Computed values

free-standing (101) slab of polar orthorhombic (Pca21) HfO2 with 8 cation layers, polar c axis, 1 O replaced by N on the positive surface and 1 by F on the negative surface per 36 Å² cell
functional: r²SCAN+rVV10
remark: not checked against measurements
interlayer spacing between cation layers 1 and 2 (numbered from the positively polarized surface): 1.686 Å
interlayer spacing between cation layers 2 and 3 (numbered from the positively polarized surface): 1.811 Å
interlayer spacing between cation layers 3 and 4 (numbered from the positively polarized surface): 1.840 Å
interlayer spacing between cation layers 4 and 5 (numbered from the positively polarized surface): 1.820 Å
interlayer spacing between cation layers 5 and 6 (numbered from the positively polarized surface): 1.782 Å
interlayer spacing between cation layers 6 and 7 (numbered from the positively polarized surface): 1.918 Å

free-standing (100) slab of polar orthorhombic (Pca21) ZrO2 with 6 cation layers, polarization axis c, -1.5% applied biaxial strain, adsorbate-free
functional: r²SCAN+rVV10
remark: not checked against measurements
separation of cation layers 1 and 2 (layer 1 outermost, mean of the two faces): 2.705 Å
separation of cation layers 2 and 3 (layer 1 outermost, mean of the two faces): 2.689 Å
separation of cation layers 3 and 4 (layer 1 outermost, mean of the two faces): 2.680 Å

a free-standing (100) film of 5 cation layers cut from polar orthorhombic (Pca21) Hf0.5Zr0.5O2, polar axis c, Hf and Zr in alternate planes, bare
functional: r²SCAN+rVV10
remark: not checked against measurements
interlayer spacing between cation layers 1 and 2 (numbered from the positively polarized surface): 2.656 Å
interlayer spacing between cation layers 2 and 3 (numbered from the positively polarized surface): 2.654 Å
interlayer spacing between cation layers 3 and 4 (numbered from the positively polarized surface): 2.655 Å
interlayer spacing between cation layers 4 and 5 (numbered from the positively polarized surface): 2.666 Å

a free-standing (11-20) film of 5 cation layers cut from wurtzite (P63mc) AlN, bare
functional: r²SCAN+rVV10
remark: not checked against measurements
separation of cation layers 1 and 2 (layer 1 outermost, mean of the two faces): 1.325 Å
separation of cation layers 2 and 3 (layer 1 outermost, mean of the two faces): 1.595 Å

(0001)-cut slab of B4 (wurtzite, P63mc) GaN with 4 cationic layers and vacuum on both sides, 2×2 cell, with 1 × (N³⁻ added on the positive face and N³⁻ taken off on the negative face) per 35 Å² cell
functional: r²SCAN+rVV10
remark: not checked against measurements
interlayer spacing between cation layers 1 and 2 (numbered from the positively polarized surface): 2.607 Å
interlayer spacing between cation layers 2 and 3 (numbered from the positively polarized surface): 2.594 Å
interlayer spacing between cation layers 3 and 4 (numbered from the positively polarized surface): 2.589 Å

freestanding (210)-oriented brookite (Pbca) TiO2 film 5 cation layers thick, indexed with a = 9.2 Å, b = 5.4 Å, c = 5.1 Å, no adsorbates
functional: r²SCAN+rVV10
remark: not checked against measurements
separation of cation layers 1 and 2 (layer 1 outermost, mean of the two faces): 3.497 Å
separation of cation layers 2 and 3 (layer 1 outermost, mean of the two faces): 3.481 Å

a free-standing (100) film of 2 cation layers cut from cubic (fluorite, Fm-3m) CeO2, bare
functional: r²SCAN+rVV10
remark: not checked against measurements; it may have no barrier to the lower form; only metastable
interlayer spacing between cation layers 1 and 2 (numbered from the surface with the higher vacuum level): 2.682 Å

freestanding (11-20)-oriented α-Ga2O3 (corundum structure, R-3c) film 7 cation layers thick, indexed with a = 5.0 Å, b = 5.0 Å, c = 13.4 Å, no adsorbates
functional: r²SCAN+rVV10
remark: not checked against measurements
separation of cation layers 1 and 2 (layer 1 outermost, mean of the two faces): 2.580 Å
separation of cation layers 2 and 3 (layer 1 outermost, mean of the two faces): 2.499 Å
separation of cation layers 3 and 4 (layer 1 outermost, mean of the two faces): 2.495 Å

a free-standing (100) film of 4 cation layers cut from rutile (P42/mnm) GeO2, bare
functional: r²SCAN+rVV10
remark: not checked against measurements
separation of cation layers 1 and 2 (layer 1 outermost, mean of the two faces): 2.201 Å
separation of cation layers 2 and 3 (layer 1 outermost, mean of the two faces): 2.213 Å